Crystal	Symmetry	Case	Method	Remark	Result
NiAl	#221	free-standing 1.07 nm thick (111) film, conduction along [10-1] at 300 K, ordered array of 7.1 nitrogen adatoms per nm² on the upper face of 13 atomic layers ending in aluminum on both sides	DFT-r2SCAN	not checked against measurements	ballistic Landauer conductance per unit width at μ − E<sub>F</sub> = -0.2 eV 7.74 G₀/nm; ballistic Landauer conductance per unit width at μ − E<sub>F</sub> = -0.1 eV 7.49 G₀/nm; ballistic Landauer conductance per unit width at μ − E<sub>F</sub> = +0.1 eV 7.19 G₀/nm; ballistic Landauer conductance per unit width at μ − E<sub>F</sub> = +0.2 eV 6.91 G₀/nm
CoSi<sub>2</sub>	#225	free-standing 1.24 nm thick (100) film, thickness 9 atomic layers, two Si-terminated surfaces, T = 300 K, I ∥ [011]	DFT-r2SCAN	not checked against measurements	ballistic Landauer conductance per unit width at μ − E<sub>F</sub> = -0.2 eV 14.0 G₀/nm; ballistic Landauer conductance per unit width at μ − E<sub>F</sub> = -0.1 eV 14.1 G₀/nm; ballistic Landauer conductance per unit width at μ − E<sub>F</sub> = +0.1 eV 12.1 G₀/nm; ballistic Landauer conductance per unit width at μ − E<sub>F</sub> = +0.2 eV 11.6 G₀/nm
MoSi<sub>2</sub>	#139	free-standing 0.68 nm thick (110) film, 3 atomic layers thick, top surface covered by an ordered fluorine overlayer at 5.6 atoms nm⁻², T = 300 K, current ∥ [1-10]	RPBE on rescaled r2SCAN geometries	not checked against measurements	ballistic Landauer conductance per unit width at μ − E<sub>F</sub> = -0.2 eV 6.24 G₀/nm; ballistic Landauer conductance per unit width at μ − E<sub>F</sub> = -0.1 eV 5.68 G₀/nm; ballistic Landauer conductance per unit width at μ − E<sub>F</sub> = +0.1 eV 3.97 G₀/nm; ballistic Landauer conductance per unit width at μ − E<sub>F</sub> = +0.2 eV 4.13 G₀/nm
RuAl	Pm-3m	free-standing 1.04 nm thick (100) film, 7 atomic layers, both faces Al-terminated, with 5.6 F atoms/nm² adsorbed in an ordered layer on the top face, 300 K, current along [011]	PBEsol on rescaled r2SCAN geometries	not checked against measurements	ballistic Landauer conductance per unit width at μ − E<sub>F</sub> = -0.2 eV 14.3 G₀/nm; ballistic Landauer conductance per unit width at μ − E<sub>F</sub> = -0.1 eV 13.0 G₀/nm; ballistic Landauer conductance per unit width at μ − E<sub>F</sub> = +0.1 eV 10.0 G₀/nm; ballistic Landauer conductance per unit width at μ − E<sub>F</sub> = +0.2 eV 8.93 G₀/nm
W	#229	free-standing 0.9 nm thick (110) film, [001] transport, 4 ML slab, 300 K	DFT-r2SCAN	not checked against measurements	ballistic Landauer conductance per unit width at μ − E<sub>F</sub> = -0.2 eV 15.8 G₀/nm; ballistic Landauer conductance per unit width at μ − E<sub>F</sub> = -0.1 eV 16.1 G₀/nm; ballistic Landauer conductance per unit width at μ − E<sub>F</sub> = +0.1 eV 15.9 G₀/nm; ballistic Landauer conductance per unit width at μ − E<sub>F</sub> = +0.2 eV 16.5 G₀/nm
Mo	#229	free-standing 2.9 nm thick (110) film, [1-1-1] transport, 13 ML slab, 300 K	PBEsol on rescaled r2SCAN geometries	not checked against measurements	ballistic conductance per unit width 49.2 G₀/nm; ballistic electrical conductance divided by cross-section area 1.33 ×10¹⁵ S/m²; specific ballistic conductance (G/A) divided by its bulk value 1.03; σ/σ<sub>bulk</sub> (same constant τ) 0.896
Ir	#225	free-standing 3.11 nm thick (111) film, 14 atomic layers thick, top surface covered by an ordered hydrogen overlayer at 7.8 atoms nm⁻², T = 300 K, current ∥ [1-21]	PBEsol + non-self-consistent spin-orbit coupling on rescaled r2SCAN geometries	not checked against measurements	ballistic Landauer conductance per unit width at μ − E<sub>F</sub> = -0.2 eV 56.0 G₀/nm; ballistic Landauer conductance per unit width at μ − E<sub>F</sub> = -0.1 eV 57.0 G₀/nm; ballistic Landauer conductance per unit width at μ − E<sub>F</sub> = +0.1 eV 56.2 G₀/nm; ballistic Landauer conductance per unit width at μ − E<sub>F</sub> = +0.2 eV 55.4 G₀/nm
Ru	#194	free-standing 0.43 nm thick (0001) film, [11-20] transport, 2 ML slab, 300 K	PBEsol + non-self-consistent spin-orbit coupling on rescaled r2SCAN geometries	not checked against measurements	ballistic Landauer conductance per unit width at μ − E<sub>F</sub> = -0.2 eV 9.72 G₀/nm; ballistic Landauer conductance per unit width at μ − E<sub>F</sub> = -0.1 eV 9.40 G₀/nm; ballistic Landauer conductance per unit width at μ − E<sub>F</sub> = +0.1 eV 9.24 G₀/nm; ballistic Landauer conductance per unit width at μ − E<sub>F</sub> = +0.2 eV 11.9 G₀/nm
Au	#225	free-standing 1.17 nm thick (110) film, [001] transport, 8 ML slab, 300 K	PBEsol + non-self-consistent spin-orbit coupling on rescaled r2SCAN geometries	not checked against measurements	ballistic Landauer conductance per unit width at μ − E<sub>F</sub> = -0.2 eV 10.7 G₀/nm; ballistic Landauer conductance per unit width at μ − E<sub>F</sub> = -0.1 eV 10.5 G₀/nm; ballistic Landauer conductance per unit width at μ − E<sub>F</sub> = +0.1 eV 10.4 G₀/nm; ballistic Landauer conductance per unit width at μ − E<sub>F</sub> = +0.2 eV 10.5 G₀/nm
Al<sub>3</sub>Sc	#221	free-standing 3.07 nm thick (111) film, 13 atomic layers thick, top surface covered by an ordered hydrogen overlayer at 3.5 atoms nm⁻², T = 300 K, current ∥ [1-21]	RPBE on rescaled r2SCAN geometries	not checked against measurements	ballistic conductance per unit width 14.1 G₀/nm; ballistic electrical conductance divided by cross-section area 0.351 ×10¹⁵ S/m²; specific ballistic conductance (G/A) divided by its bulk value 0.631; σ/σ<sub>bulk</sub> (same constant τ) 0.450; ballistic conductance normalized to the clean-film value in the same crystallographic direction 0.961
Cu	#225	free-standing 0.83 nm thick (111) film, [10-1] transport, 4 ML slab, 300 K	DFT-r2SCAN	not checked against measurements	ballistic conductance per unit width 13.2 G₀/nm; ballistic electrical conductance divided by cross-section area 1.23 ×10¹⁵ S/m²; specific ballistic conductance (G/A) divided by its bulk value 1.05; σ/σ<sub>bulk</sub> (same constant τ) 0.982
Rh	#225	free-standing 1.35 nm thick (110) film, [001] transport, 10 ML slab, 300 K	PBEsol on rescaled r2SCAN geometries	not checked against measurements; functionals differ widely on its moments	ballistic Landauer conductance per unit width at μ − E<sub>F</sub> = -0.2 eV 24.2 G₀/nm; ballistic Landauer conductance per unit width at μ − E<sub>F</sub> = -0.1 eV 23.4 G₀/nm; ballistic Landauer conductance per unit width at μ − E<sub>F</sub> = +0.1 eV 25.7 G₀/nm; ballistic Landauer conductance per unit width at μ − E<sub>F</sub> = +0.2 eV 28.1 G₀/nm
ZrN	#225	free-standing 0.4 nm thick (111) film, thickness 3 atomic layers, two Zr-terminated surfaces, T = 300 K, I ∥ [1-21]	PBEsol on rescaled r2SCAN geometries	not checked against measurements	ballistic Landauer conductance per unit width at μ − E<sub>F</sub> = -0.2 eV 7.54 G₀/nm; ballistic Landauer conductance per unit width at μ − E<sub>F</sub> = -0.1 eV 7.17 G₀/nm; ballistic Landauer conductance per unit width at μ − E<sub>F</sub> = +0.1 eV 6.54 G₀/nm; ballistic Landauer conductance per unit width at μ − E<sub>F</sub> = +0.2 eV 6.61 G₀/nm
MoP	P-6m2	free-standing 1.12 nm thick (10-10) film, 8 atomic layers, unlike faces with the top one P-terminated, with 9.7 H atoms/nm² adsorbed in an ordered layer on the top face, 300 K, current along [1-210]	RPBE on rescaled r2SCAN geometries	not checked against measurements	ballistic Landauer conductance per unit width at μ − E<sub>F</sub> = -0.2 eV 7.84 G₀/nm; ballistic Landauer conductance per unit width at μ − E<sub>F</sub> = -0.1 eV 7.78 G₀/nm; ballistic Landauer conductance per unit width at μ − E<sub>F</sub> = +0.1 eV 7.40 G₀/nm; ballistic Landauer conductance per unit width at μ − E<sub>F</sub> = +0.2 eV 7.76 G₀/nm
NbP	#109	free-standing 0.66 nm thick (112) film, [1-10] transport at 300 K, 6 atomic planes, top and bottom surfaces differ, upper one terminated by Nb	PBEsol + non-self-consistent spin-orbit coupling on rescaled r2SCAN geometries	not checked against measurements; functionals differ widely on its moments	ballistic conductance per unit width 4.58 G₀/nm; ballistic electrical conductance divided by cross-section area 0.544 ×10¹⁵ S/m²; specific ballistic conductance (G/A) divided by its bulk value 8.44; σ/σ<sub>bulk</sub> (same constant τ) 3.65
RhAl	#221	free-standing 1.05 nm thick (110) film, 5 atomic layers thick, top surface covered by an ordered chlorine overlayer at 8 atoms nm⁻², T = 300 K, current ∥ [1-10]	PBEsol on rescaled r2SCAN geometries	not checked against measurements; the adsorbed atoms are so close that they probably repel and overlap	ballistic Landauer conductance per unit width at μ − E<sub>F</sub> = -0.2 eV 5.13 G₀/nm; ballistic Landauer conductance per unit width at μ − E<sub>F</sub> = -0.1 eV 5.01 G₀/nm; ballistic Landauer conductance per unit width at μ − E<sub>F</sub> = +0.1 eV 4.51 G₀/nm; ballistic Landauer conductance per unit width at μ − E<sub>F</sub> = +0.2 eV 4.37 G₀/nm
CuAl<sub>2</sub>	#140	free-standing 1.41 nm thick (110) film, 13 atomic layers, symmetric Al termination, as-cut d<sub>12</sub> = 1.35 Å to the subsurface Al layer, T = 300 K, I ∥ [001]	PBEsol on rescaled r2SCAN geometries	not checked against measurements	ballistic conductance per unit width 14.2 G₀/nm; ballistic electrical conductance divided by cross-section area 0.777 ×10¹⁵ S/m²; specific ballistic conductance (G/A) divided by its bulk value 0.680; σ/σ<sub>bulk</sub> (same constant τ) 0.510
CoAl	#221	free-standing 0.71 nm thick (100) film, thickness 5 atomic layers, two Al-terminated surfaces, T = 300 K, I ∥ [010]	DFT-PBEsol	not checked against measurements	ballistic Landauer conductance per unit width at μ − E<sub>F</sub> = -0.2 eV 6.77 G₀/nm; ballistic Landauer conductance per unit width at μ − E<sub>F</sub> = -0.1 eV 7.50 G₀/nm; ballistic Landauer conductance per unit width at μ − E<sub>F</sub> = +0.1 eV 8.33 G₀/nm; ballistic Landauer conductance per unit width at μ − E<sub>F</sub> = +0.2 eV 9.41 G₀/nm
NiSi<sub>2</sub>	#225	free-standing 1.24 nm thick (111) film, 12 atomic layers thick, terminated on each side by Si 0.78 Å above the next Ni plane before relaxation, ordered top-side F adsorption at 8×10¹⁴ atoms/cm², [1-21] transport at 300 K	DFT-r2SCAN	not checked against measurements	ballistic Landauer conductance per unit width at μ − E<sub>F</sub> = -0.2 eV 7.80 G₀/nm; ballistic Landauer conductance per unit width at μ − E<sub>F</sub> = -0.1 eV 7.56 G₀/nm; ballistic Landauer conductance per unit width at μ − E<sub>F</sub> = +0.1 eV 7.15 G₀/nm; ballistic Landauer conductance per unit width at μ − E<sub>F</sub> = +0.2 eV 8.29 G₀/nm
IrAl	#221	free-standing 3.14 nm thick (100) film, thickness 21 atomic layers, two Al-terminated surfaces, T = 300 K, I ∥ [011]	RPBE on rescaled r2SCAN geometries	not checked against measurements	ballistic Landauer conductance per unit width at μ − E<sub>F</sub> = -0.2 eV 11.9 G₀/nm; ballistic Landauer conductance per unit width at μ − E<sub>F</sub> = -0.1 eV 13.1 G₀/nm; ballistic Landauer conductance per unit width at μ − E<sub>F</sub> = +0.1 eV 17.0 G₀/nm; ballistic Landauer conductance per unit width at μ − E<sub>F</sub> = +0.2 eV 21.6 G₀/nm
Pt	#225	free-standing 0.69 nm thick (110) film, [001] transport, 5 ML slab, 300 K	r2SCAN on rescaled PBEsol geometries	not checked against measurements	ballistic Landauer conductance per unit width at μ − E<sub>F</sub> = -0.2 eV 14.7 G₀/nm; ballistic Landauer conductance per unit width at μ − E<sub>F</sub> = -0.1 eV 15.9 G₀/nm; ballistic Landauer conductance per unit width at μ − E<sub>F</sub> = +0.1 eV 13.2 G₀/nm; ballistic Landauer conductance per unit width at μ − E<sub>F</sub> = +0.2 eV 11.6 G₀/nm
Os	P63/mmc	free-standing 4.1 nm thick (0001) film, 19 atomic layers, 300 K, current along [11-20]	PBEsol on rescaled r2SCAN geometries	not checked against measurements; a lower magnetic state may have been missed	ballistic conductance per unit width 64.9 G₀/nm; ballistic electrical conductance divided by cross-section area 1.23 ×10¹⁵ S/m²; specific ballistic conductance (G/A) divided by its bulk value 1.04; σ/σ<sub>bulk</sub> (same constant τ) 0.979
Ag	#225	free-standing 0.71 nm thick (111) film, [10-1] transport, 3 ML slab, 300 K	PBEsol + non-self-consistent spin-orbit coupling on rescaled r2SCAN geometries	not checked against measurements	ballistic conductance per unit width 8.82 G₀/nm; ballistic electrical conductance divided by cross-section area 0.974 ×10¹⁵ S/m²; specific ballistic conductance (G/A) divided by its bulk value 1.05; σ/σ<sub>bulk</sub> (same constant τ) 1.00
Al	#225	free-standing 0.69 nm thick (111) film, 3 atomic layers thick, top surface covered by an ordered hydrogen overlayer at 7.3 atoms nm⁻², T = 300 K, current ∥ [10-1]	PBEsol on rescaled r2SCAN geometries	not checked against measurements	ballistic Landauer conductance per unit width at μ − E<sub>F</sub> = -0.2 eV 7.44 G₀/nm; ballistic Landauer conductance per unit width at μ − E<sub>F</sub> = -0.1 eV 8.35 G₀/nm; ballistic Landauer conductance per unit width at μ − E<sub>F</sub> = +0.1 eV 7.73 G₀/nm; ballistic Landauer conductance per unit width at μ − E<sub>F</sub> = +0.2 eV 8.26 G₀/nm